First-principles data

formula, space group, case, theory, remark, result
In5P3Sb2, I-4m2, -, DFT-PBEsol, -, V/N 29 Å³ per atom
Co1 Ge1 Hf1, "P4/nmm, tetragonal", -, DFT-PBEsol, -, softest optical mode frequency at q = 0 (negative if unstable) 93.77 cm^-1
Nb1 S4 Sc1, "P2/c, monoclinic", -, hybrid DFT (HSE06), -, "mass per unit volume 3.645 g/cm3; average nearest-neighbor distance ⟨dNN⟩ 2.427 Å; a-axis lattice constant 6.176 Å; b lattice parameter 6.352 Å; c-axis lattice parameter 6.418 Å; ∠(a, c) of the conventional cell 105.7 degrees"
tin(II) selenide, "P3m1, trigonal", "+2.4% biaxial strain in the (0001) plane, other dimensions held", r²SCAN+rVV10, -, average nearest-neighbor distance ⟨dNN⟩ 2.768 Å; shortest Sn–X distance (X in the first shell) 2.768 Å; longest Sn bond length in the first coordination shell 2.768 Å
MoB3, C2/m, -, PET-OMat-S (machine-learned potential), -, enthalpy of formation -0.2 eV/atom
Ti6SeO5, P-62m, -2% biaxial strain in the (10-10) plane, DFT-PBEsol, -, softest optical mode frequency at q = 0 (negative if unstable) 178.6 cm^-1
TaNi2Si2, I4/mmm, -, hybrid DFT (HSE06), -, DOS within ~0.2 eV of EF 0.235 states/eV per atom
Cu3 Se2, "R32, rhombohedral", -, DFT (r2SCAN), -, DOS within ~0.4 eV of EF 0.665 states/eV per atom; highest phonon frequency at q = 0 for the cell used in the calculation 209.0 cm^-1
Al1 Ba2 O6 Ru1, "Fm-3m, cubic", +1.5% shear strain between [110] and [001], hybrid DFT (HSE06), not the ground state, maximum site-projected spin moment 1.771 μB; strain energy per atom 1.169 meV/atom; τ 2.052 GPa
Cu2AlBSe4, I-4, -, HSEsol, -, theoretical Eg^dir 2.564 eV; direction-averaged hole mass mh (harmonic mean) 0.462 mₑ; Voigt–Reuss–Hill shear modulus 40.26 GPa; Hill-averaged Young's modulus 104.5 GPa; elastic constant C11 120.2 GPa; elastic constant C12 64.38 GPa
C2 Ge1 Sn1, "Cmmm, orthorhombic", -, DFT (r2SCAN), -, ε∞ (isotropic average) 8.152; n∞ (orientational average) 2.855
B8 Mn3 W1, "Fmmm, orthorhombic", -, DFT (r2SCAN), -, enthalpy of formation -0.3 eV/atom
O8 Se1 Te3, "C2, monoclinic", at 2 GPa, DFT-PBEsol, without LO-TO splitting, ω_max(Γ) 764 cm^-1
Hf2 S2 Se4 Sn1, "P3m1, trigonal", -1% uniaxial strain along [11-20], rev-vdW-DF2, -, theoretical Eg^dir 1.292 eV
hafnium monosulfide, "P63/mmc, hexagonal", -, HISS, -, V/N 17 Å³ per atom
Ca1 Cu4 P2, "R-3m, rhombohedral", -, DFT-PBEsol, -, DOS within ~0.2 eV of EF 0.213 states/eV per atom; Voigt–Reuss–Hill shear modulus 35.88 GPa; Hill-averaged Young's modulus 96.63 GPa; elastic constant C11 203.8 GPa; elastic constant C12 96.98 GPa; elastic constant C13 54.56 GPa
Cu2 Ni1 Sr1, "R-3m, rhombohedral", -, DFT (r2SCAN), -, phonon contribution to the basal-plane electrical resistivity at room temperature 5.659 uOhm cm; ρph(300 K) along c 24.58 uOhm cm; electron-phonon mass enhancement parameter λ 0.162; mean free path le of conduction electrons at room temperature 18.03 nm
Cu1 O3 Ta1, "R-3, rhombohedral", -, DFT-PBEsol, doubtful: the cell is unstable against strain in DFT, elastic constant C11 220.7 GPa; elastic constant C12 135.7 GPa; elastic constant C13 46.69 GPa; elastic constant C33 105.1 GPa; elastic constant C44 -10.26 GPa
Hf2 N1 Si1, "P63/mmc, hexagonal", -, SevenNet-0 (machine-learned potential), without LO-TO splitting, ω_max(Γ) 377 cm^-1
SrSnN, P4/nmm, -, DFT-PBEsol, -, DOS within ~0.2 eV of EF 0.202 states/eV per atom; Voigt–Reuss–Hill shear modulus 41.64 GPa; Hill-averaged Young's modulus 103.6 GPa; elastic constant C11 98.18 GPa; elastic constant C12 49.29 GPa; elastic constant C13 32.72 GPa
Ni1 Sn2, "Fm-3m, cubic", -, PET-OMat-S (machine-learned potential), -, longitudinal sound speed in the polycrystalline material 3.522 km s⁻¹; transverse acoustic velocity vT in polycrystalline form 1.647 km s⁻¹; Debye temperature from elastic constants 201.0 K
Hf1 N6 W1 Zr4, "P3m1, trigonal", -, r²SCAN+SOC, -, V/N 12 Å³ per atom
F6 Ni1 Sn1, "R-3, rhombohedral", -, DFT (r2SCAN), -, net spin moment 0.2 Bohr magnetons per atom
Ta4TiC2N3, P3m1, -, DFT (r2SCAN), -, DOS within ~0.2 eV of EF 0.442 states/eV per atom; electron spin polarization in an energy window around EF 12.91 %; maximum site-projected spin moment 0.403 μB
Cd1 Se2 Te3 Zn4, "R3m, rhombohedral", -, optB88-vdW, -, enthalpy of formation -0.5 eV/atom
L12 MnNi3, "Pm-3m, cubic", -2% uniaxial strain along [110], DFT (r2SCAN), without LO-TO splitting, ω_max(Γ) 310 cm^-1
Ca1 N2 Zr1, "R-3m, rhombohedral", -, ωB97X, -, theoretical band gap 5.9 eV
ZnInAlSe3S, P1, -, PET-OMAD-S (machine-learned potential), -, Voigt–Reuss–Hill shear modulus 21.30 GPa; Hill-averaged Young's modulus 53.71 GPa; highest phonon frequency at q = 0 for the cell used in the calculation 409.4 cm^-1; mixing enthalpy with respect to I-4 ZnInAlS4 and I-4 ZnInAlSe4 2.675 meV/atom; Poisson's ratio from the Hill-averaged bulk and shear moduli 0.261; longitudinal sound speed in the polycrystalline material 3.775 km s⁻¹
SrLaAg2Ga2, P-3m1, "+2.4% uniaxial strain along [11-20], other dimensions held", DFT-PBEsol, doubtful: it relaxed to a cell whose proportions differ from the given one's by over 8%; without LO-TO splitting, ω_max(Γ) 158 cm^-1
As1 Ga4 In3 P6, "R3m, rhombohedral", -1.5% biaxial strain in the (0001) plane, hybrid DFT (HSE06), without LO-TO splitting, ω_max(Γ) 391 cm^-1
Ge1 Si3, "C2/m, monoclinic", -, PET-MAD-S 1.6 (machine-learned potential), -, softest optical mode frequency at q = 0 (negative if unstable) 100.9 cm^-1
Ba2MgF6, P-3m1, -, DFT-PBEsol, without LO-TO splitting, ω_max(Γ) 446 cm^-1